Computed values

| crystal | system | method | ⁶⁹Ga nuclear quadrupole coupling eQV_zz/h [MHz] | quadrupolar asymmetry parameter η$_{Q}$ | N↑ − N↓ in the atom's Voronoi cell [electrons] | s-orbital spin population in the atom's PAW sphere [electrons] | local p-channel spin population (PAW-sphere projection) [electrons] | d contribution to the site's PAW-sphere spin magnetisation [electrons] |
|---|---|---|---|---|---|---|---|---|
| monoclinic gallium(III) oxide | Ga-site Cu, charge +1, spin 3/2, on the Ga site with 6 O at a mean 2.00 Å, about Cs symmetry, nucleus: Ga with 4 O at 1.81 to 1.93 Å, 3.48 Å from the atom with the most spin, mean of 2 alike | HSE06 hybrid DFT | 36.1 | 0.53 | -0.005 | -0.003 | -0.006 | 0.003 |